α-cristobalite SiO2(101) with 4.9 single silanols per nm², reaction O-SbCl2* + H2S → O-SbCl(SH)* + HCl (co-reactant's ligand exchange; following O-H* + SbCl3 → O-SbCl2* + HCl; the grafted Sb is bonded to one O of the surface), 1.63 nm² cell / transition-state theory on ωB97M-V//r2SCAN+rVV10 (remark: r2SCAN+rVV10 missed its lab check on barriers; a higher saddle may lie on the way) / log10 of the rate of crossing the barrier in s⁻¹ (from the gas at 1 Torr, per free site, 100 °C) -5.2 / log10 of the rate of crossing the barrier in s⁻¹ (from the gas at 1 Torr, per free site, 200 °C) -3.8 / log10 of the rate of crossing the barrier in s⁻¹ (from the gas at 1 Torr, per free site, 300 °C) -2.9 / log10 of the rate of crossing the barrier in s⁻¹ (from the gas at 1 Torr, per free site, 400 °C) -2.2 / log10 of the rate constant of crossing the barrier in s⁻¹ (from the adsorbed state, 100 °C) -0.7 / log10 of the rate constant of crossing the barrier in s⁻¹ (from the adsorbed state, 200 °C) 1.7
otherwise clean GaP(001)-(2×4) with mixed dimers, reaction AsH3(g) + Cl* → AsH2* + HCl(g) (exchange with a surface group; the molecule's H atom bonds to the surface group's Cl atom, and the rest of the molecule stays on the surface) at a surface Ga atom, one P neighbour carrying H, 2.36 nm² slab cell / transition-state theory on r2SCAN+rVV10 (remark: not checked against measurements; the barrier may be largely the molecule's release from another site; the products lie above the transition state) / log10 of the rate of crossing the barrier in s⁻¹ (from the gas at 1 Torr, per free site, 400 °C) -0.7 / log10 of the rate of crossing the barrier in s⁻¹ (from the gas at 1 Torr, per free site, 550 °C) -0.2 / log10 of the rate of crossing the barrier in s⁻¹ (from the gas at 1 Torr, per free site, 700 °C) 0.3 / log10 of the rate constant of crossing the barrier in s⁻¹ (from the adsorbed state, 400 °C) 3.4 / log10 of the rate constant of crossing the barrier in s⁻¹ (from the adsorbed state, 550 °C) 4.9 / log10 of the rate constant of crossing the barrier in s⁻¹ (from the adsorbed state, 700 °C) 6.0
(0001)-oriented 4H-SiC in which every outermost silicon atom carries one hydrogen atom, etch step (*C)3Si• + SF6(g) → (*C)3SiF + SF5(g) (the dangling bond taking F from SF6), supercell cross-section 0.98 nm² / transition-state theory on RPBE//r2SCAN+rVV10 (remark: r2SCAN+rVV10 missed its lab check on barriers; on the hexagonally stacked one of this polytype's two terraces; semilocal DFT tends to lower or remove radicals' barriers) / log10 of the rate of crossing the barrier in s⁻¹ (from the gas at 1 Torr, per free site, 25 °C) 0.8 / log10 of the rate of crossing the barrier in s⁻¹ (from the gas at 1 Torr, per free site, 250 °C) 2.0 / log10 of the rate of crossing the barrier in s⁻¹ (from the gas at 1 Torr, per free site, 600 °C) 2.9
H-covered Ge(001)-2×1, reaction Si2H6(g) + H* → Si2H5* + H2(g) (exchange with a surface group; the molecule's Si atom gives one of its own H atoms to the leaving group, and takes the surface's) at a surface Ge atom, 2.56 nm² cell / transition-state theory on RPBE//r2SCAN+rVV10 (remark: not checked against measurements) / log10 of the rate of crossing the barrier in s⁻¹ (from the gas at 1 Torr, per free site, 300 °C) -16.8 / log10 of the rate of crossing the barrier in s⁻¹ (from the gas at 1 Torr, per free site, 400 °C) -13.7 / log10 of the rate of crossing the barrier in s⁻¹ (from the gas at 1 Torr, per free site, 500 °C) -11.5